Calculated properties

Na$_{2}$ThUN$_{4}$ in P2/m
functional: r2SCAN shifted to the HSE06 gap + spin-orbit coupling
589 nm index of refraction with vibration direction approximately normal to (100): 2.31
refractive index n along [010] at λ = 589 nm: 2.92
refractive index at 4° from [001] at a wavelength of 589 nm: 2.95

K$_{3}$LiBe$_{2}$H$_{8}$ in P-3m1
functional: r2SCAN shifted to the HSE06 gap
RI at 589 nm (polarization ⊥ c): 1.69
refractive index at 589 nm for light polarized along c: 1.67

Na3NbOF6 in P212121
functional: r2SCAN shifted to the HSE06 gap
real part of the refractive index for E ∥ a at 589 nm: 1.62
refractive index n along [010] at λ = 589 nm: 1.54
refractive index at 589 nm for light polarized along c: 1.51

Li$_{2}$NiMn$_{2}$O$_{6}$ in Cmce
functional: r2SCAN+U shifted to the HSE06 gap
real part of the refractive index for E ∥ a at 589 nm: 2.44
refractive index n along [010] at λ = 589 nm: 2.39
refractive index at 589 nm for light polarized along c: 2.13

Tb(SeO3)F in P21/m
functional: r2SCAN shifted to the HSE06 gap
589 nm index of refraction with vibration direction approximately normal to (100): 1.61
refractive index n along [010] at λ = 589 nm: 1.74
refractive index at 8° from [001] at a wavelength of 589 nm: 1.80

Ce$_{2}$O(PO$_{4}$)$_{2}$ in Cmce
functional: r2SCAN shifted to the HSE06 gap
real part of the refractive index for E ∥ a at 589 nm: 1.82
refractive index n along [010] at λ = 589 nm: 2.03
refractive index at 589 nm for light polarized along c: 1.93

C$_{8}$H$_{12}$Ag$_{2}$N$_{4}$O$_{6}$S in C2/c
functional: r2SCAN+rVV10 shifted to the HSE06 gap
refractive index n along [010] at λ = 589 nm: 1.79
refractive index at 589 nm in a direction 38° from the a axis: 1.80
refractive index at 23° from [001] at a wavelength of 589 nm: 1.91

NdMn$_{2}$O$_{5}$ in Pbam
functional: r2SCAN+U shifted to the HSE06 gap
real part of the refractive index for E ∥ a at 589 nm: 2.24
refractive index n along [010] at λ = 589 nm: 2.40
refractive index at 589 nm for light polarized along c: 2.42

YTiO3 in Cc
functional: r2SCAN+U shifted to the HSE06 gap
refractive index (589 nm, nearly ⊥ ab plane): 2.25
refractive index at 589 nm in a direction 5° from the a axis: 2.66
refractive index n along [010] at λ = 589 nm: 2.83

Tl$_{2}$PbHgO$_{2}$ in P2$_{1}$/m
functional: r2SCAN+rVV10 shifted to the HSE06 gap
589 nm index of refraction with vibration direction approximately normal to (100): 3.39
refractive index n along [010] at λ = 589 nm: 3.49
refractive index at 5° from [001] at a wavelength of 589 nm: 3.74

Rb$_{2}$KBi$_{2}$Cl$_{9}$ in P321
functional: r2SCAN+rVV10 shifted to the HSE06 gap
RI at 589 nm (polarization ⊥ c): 1.92
refractive index at 589 nm for light polarized along c: 1.93

Na$_{3}$MgIr$_{2}$O$_{6}$ in C2/m
functional: r2SCAN shifted to the HSE06 gap
refractive index for 589 nm light polarised at an angle of 14° to the b-axis: 1.99
refractive index at 7° from [001] at a wavelength of 589 nm: 2.03
refractive index at 589 nm in a direction 17° from the a axis: 2.81

La2ZnHfO6 in R-3
functional: r2SCAN shifted to the HSE06 gap
RI at 589 nm (polarization ⊥ c): 2.10
refractive index at 589 nm for light polarized along c: 2.01

KPaUO$_{6}$ in Imma
functional: r2SCAN shifted to the HSE06 gap
real part of the refractive index for E ∥ a at 589 nm: 1.93
refractive index n along [010] at λ = 589 nm: 1.94
refractive index at 589 nm for light polarized along c: 1.94

YNi$_{2}$PaO$_{6}$ in P2$_{1}$/c
functional: r2SCAN+U shifted to the HSE06 gap
refractive index at 61° from [001] at a wavelength of 589 nm: 2.09
refractive index at 589 nm in a direction 28° from the a axis: 2.15
refractive index n along [010] at λ = 589 nm: 2.16

GdCu$_{2}$ScO$_{2}$Se$_{2}$ in P4mm
functional: r2SCAN shifted to the HSE06 gap
RI at 589 nm (polarization ⊥ c): 3.02
refractive index at 589 nm for light polarized along c: 2.89

Cu2Co3Mn3O16 in Cm
functional: r2SCAN+U shifted to the HSE06 gap
refractive index at 25° from [001] at a wavelength of 589 nm: 3.43
refractive index for 589 nm light polarised at an angle of 47° to the b-axis: 3.40
refractive index at 589 nm in a direction 39° from the a axis: 3.41

Na$_{3}$Tl$_{3}$FeBr$_{8}$ in C2/m
functional: r2SCAN+U+rVV10 shifted to the HSE06 gap
refractive index at 589 nm in a direction 19° from the a axis: 1.94
refractive index for 589 nm light polarised at an angle of 19° to the b-axis: 1.94
refractive index (589 nm, nearly ⊥ ab plane): 2.05

tokyoite (Ba$_{2}$MnV$_{2}$O$_{8}$(OH))
functional: r2SCAN+U shifted to the HSE06 gap
refractive index n along [010] at λ = 589 nm: 1.99
589 nm index of refraction with vibration direction approximately normal to (100): 2.00
refractive index at 9° from [001] at a wavelength of 589 nm: 2.08

BaCaPuO$_{6}$ in P-31c
functional: r2SCAN shifted to the HSE06 gap + spin-orbit coupling
RI at 589 nm (polarization ⊥ c): 2.33
refractive index at 589 nm for light polarized along c: 2.29

SrLaFeVO$_{6}$ in P1
functional: r2SCAN+U shifted to the HSE06 gap
refractive index (589 nm, nearly ⊥ ab plane): 2.32
refractive index at 589 nm in a direction 27° from the a axis: 2.35
refractive index for 589 nm light polarised at an angle of 28° to the b-axis: 2.39

Rb$_{2}$BaSnO$_{4}$ in I-4
functional: r2SCAN shifted to the HSE06 gap
RI at 589 nm (polarization ⊥ c): 1.75
refractive index at 589 nm for light polarized along c: 1.72

Tl$_{2}$LaNpSe$_{4}$ in P2/m
functional: r2SCAN+rVV10 shifted to the HSE06 gap
RI (λ = 589 nm, ⊥ ab plane): 2.84
real part of the refractive index for E ∥ a at 589 nm: 3.03
refractive index n along [010] at λ = 589 nm: 3.39

GeS2F12 in Pnnm
functional: r2SCAN+rVV10 shifted to the HSE06 gap
real part of the refractive index for E ∥ a at 589 nm: 1.47
refractive index n along [010] at λ = 589 nm: 1.49
refractive index at 589 nm for light polarized along c: 1.52